First-principles data

clean rutile GeO2(110), ordered monolayer of the carboxylic acid C7H6O2 (R-COOH → RCOO* + H*, R = phenyl, H* on a surface anion), Γ = 2.8 molecules nm⁻², 1/cell
functional: rev-vdW-DF2
remark: this kind of calculation missed its lab check; sensitive to the slab's thickness
d_SAM (top uncoated-surface atom to top adsorbate atom, excl. H): 5.4 angstrom

clean GaN(10-10) surface, ordered monolayer of the phosphonic acid C11H25O3P (R-PO(OH)2 → RPO3H* + H*, R = undecyl, H* on a surface anion), Γ = 2.43 molecules nm⁻², 2/cell
functional: rev-vdW-DF2
remark: this kind of calculation missed its lab check; protons moved, so the layer isn't quite the equation's product
d_SAM (top uncoated-surface atom to top adsorbate atom, excl. H): 9.1 angstrom

pristine (111) facet of Ag, ordered monolayer of the carboxylic acid C12H25NO2 (R-COOH → RCOO* + ½ H2, R = 11-aminoundecyl), Γ = 4.63 molecules nm⁻², 1/cell
functional: rev-vdW-DF2
remark: this kind of calculation missed its lab check
d_SAM (top uncoated-surface atom to top adsorbate atom, excl. H): 14.8 angstrom

bare tetragonal SrTiO3(001), SrO-ended, ordered monolayer of the sulfonic acid C4H10O3S (R-SO3H → RSO3* + H*, R = butyl, H* on a surface anion), Γ = 2.2 molecules nm⁻², 2/cell
functional: rev-vdW-DF2
remark: this kind of calculation missed its lab check
d_SAM (top uncoated-surface atom to top adsorbate atom, excl. H): 4.8 angstrom

pristine (111) facet of Ir, ordered monolayer of the phosphonic acid C18H39O3P (R-PO(OH)2 → RPO3* + H2, R = octadecyl), Γ = 4.49 molecules nm⁻², 2/cell
functional: rev-vdW-DF2
remark: this kind of calculation missed its lab check
d_SAM (top uncoated-surface atom to top adsorbate atom, excl. H): 20.5 angstrom

bare TiC(100), ordered monolayer of the thiol C4H10S (R-SH → RS* + ½ H2, R = butyl), 4.29 molecules per nm², 2 per cell
functional: rev-vdW-DF2
remark: this kind of calculation missed its lab check
d_SAM (top uncoated-surface atom to top adsorbate atom, excl. H): 6.3 angstrom

Si(110) surface whose outermost atoms are each bonded to one terminal H, ordered monolayer of the alkene C8H8 (Si-H* + R-CH=CH2 → Si-CH2CH2R*, R = phenyl), Γ = 4.79 molecules nm⁻², 2/cell
functional: rev-vdW-DF2
remark: this kind of calculation missed its lab check
d_SAM (top uncoated-surface atom to top adsorbate atom, excl. H): 6.9 angstrom

bare w-ZnO(10-10), ordered monolayer of the carboxylic acid C13H10O2 (R-COOH → RCOO* + H*, R = biphenyl-4-yl, H* on a surface anion), Γ = 3.98 molecules nm⁻², 2/cell
functional: rev-vdW-DF2
remark: this kind of calculation missed its lab check
d_SAM (top uncoated-surface atom to top adsorbate atom, excl. H): 9.4 angstrom

bare Ta(110), ordered monolayer of the phosphonic acid C12H24F3O3P (R-PO(OH)2 → RPO3H* + ½ H2, R = 12,12,12-trifluorododecyl), 3.26 molecules per nm², 1 per cell
functional: rev-vdW-DF2
remark: this kind of calculation missed its lab check
d_SAM (top uncoated-surface atom to top adsorbate atom, excl. H): 13.1 angstrom

pristine (111) facet of Al, ordered monolayer of the alkyne C10H18 (R-C≡CH → RCC* + ½ H2, R = octyl), Γ = 4.15 molecules nm⁻², 2/cell
functional: rev-vdW-DF2
remark: this kind of calculation missed its lab check
d_SAM (top uncoated-surface atom to top adsorbate atom, excl. H): 9.6 angstrom

clean rutile TiO2(110), ordered monolayer of the thiol C12H23F3S (R-SH → RS* + H*, R = 12,12,12-trifluorododecyl, H* on a surface anion), Γ = 3.92 molecules nm⁻², 3/cell
functional: rev-vdW-DF2
remark: this kind of calculation missed its lab check; sensitive to the slab's thickness; not every molecule is bonded to the surface; protons moved, so the layer isn't quite the equation's product
d_SAM (top uncoated-surface atom to top adsorbate atom, excl. H): 13.5 angstrom